DFT results

crystal	system	functional	remark	Na 1s XPS chemical shift vs. Na on the Cu site (q = 0) [eV]	Na 1s initial-state CLS vs. Na_Cu (q = 0) [eV]	final-state relaxation contribution to the Na 1s BE shift (reference: Na on the Cu sublattice at charge 0) [eV]
cuprite Cu2O	sodium replacing copper complexed with the hydrogen interstitial, charge +1, atom: Na with 4 O at 2.16 to 2.33 Å, 1 H at 2.21 Å and 2 Cu at 2.59 to 2.76 Å, part of the defect	r2SCAN ΔSCF	such values missed their lab check, which had only other elements	0.72	0.71	0.01